Simulation summary

crystal & method & segregation energy normalised per defect [eV] & GB energy [J/m2] & grain boundary excess volume [Å] \\
\hline
Σ5(310) grain boundary in Cu with C in hole 1 and C in hole 3 and C for its roomy atom, in a 2-fold cell & PET-MAD (a learned potential) & -0.908 & -0.131 & 0.877 \\
Σ3(112) boundary in copper containing an interstitial sulfur impurity at site 1 & PET-MAD (a learned potential) & 0.0183 & 0.674 & 1.12 \\
a (10-11) grain boundary in Ru with C for its roomy atom & PET-MAD (a learned potential) & 0.207 & 0.65 & 0.610 \\
Σ5(210) grain boundary in Cu with its roomy atom taken out and its tight atom taken out, in a 3-fold cell & PET-MAD (a learned potential) & -0.977 & 1.13 & 0.298 \\
Mo Σ3(110) twist GB with S_i at site 1 & PET-MAD (a learned potential) & -0.219 & 0.486 & 0.545 \\